First-principles data

LDA predicts that layered hexagonal (held flat) AlN with Si on 6.25% of the cation sites and compensating vacancies on 2.08% of the cation sites (clamped to the wurtzite phase's (0001) plane at -1% biaxial strain, one quasi-random Al44Si3N48 cell) (remark: not checked against measurements) has a lattice constant a of 3.049 Å and a lattice constant c of 4.431 Å.
r2SCAN gives HfAu3 (space group Pmmn) (with the a axis shorter than b) a lattice constant a of 4.8232 Å, a lattice constant b of 6.0609 Å and a lattice constant c of 4.9156 Å.
PBEsol predicts that perovskite-structured PbTiO3 ((110)-oriented film under -2% biaxial strain, space group Pm, pseudocubic axes with a ≤ b) (remark: not checked against measurements) has a lattice constant a of 3.885 Å, a lattice constant b of 4.048 Å, a lattice constant c of 3.911 Å, a volume per formula unit of 61.48 Å³, a mean bond angle at the anions that join octahedra of 168.2 degrees and a largest deviation of a cell angle from 90° of 1.6 degrees.
PBEsol gives rock-salt MgO with 1 B and 1 Li on Mg sites in a 16-formula-unit supercell (zero-stress geometry with Cm symmetry, lowest-energy atomic arrangement found, axes chosen so that apc ≤ bpc ≤ cpc) (remark: not checked against measurements) a lattice constant a of 4.201 Å, a lattice constant b of 4.201 Å, a lattice constant c of 4.231 Å, a volume per formula unit of 18.66 Å³ and a largest deviation of a cell angle from 90° of 0.7 degrees.
PBEsol predicts that B+Gd co-substituted rocksalt AlN (cation-site fractions: 8.33% B, 8.33% Gd) (zero external stress, random alloy modelled by one Al40B4Gd4N48 SQS) (remark: not checked against measurements) has a lattice constant a of 4.172 Å.
PBEsol gives Be/Ge co-substituted AlN in the layered hexagonal phase, kept flat, with cation-site fractions of 25% and 25%, respectively (zero external stress, random alloy modelled by one Al24Be12Ge12N48 SQS) (remark: not checked against measurements) a lattice constant a of 3.186 Å and a lattice constant c of 4.384 Å.
PBEsol predicts that layered hexagonal (held flat) Al0.75Sc0.25N with Ca on 2.08% of the cation sites and O on 2.08% of the anion sites (stress-free, one quasi-random Al35Sc12CaN47O cell) (remark: not checked against measurements) has a lattice constant a of 3.413 Å and a lattice constant c of 4.258 Å.
r2SCAN+rVV10 predicts that planar-constrained hexagonal h-GaN with 16.7% of the cations replaced by In (wz (0001) in-plane lattice, ε∥ = +2%, 1 SQS, Ga40In8N48) (remark: not checked against measurements) has a lattice constant a of 3.301 Å and a lattice constant c of 4.952 Å.